Calculations on Sb in Cu at 345 °C and +0.4 GPa with PBEsol barriers and modes in the five-frequency model (remark: positive pressure is hydrostatic tension) yield a log10 solute diff. coeff. (cm2/s) of -15.86.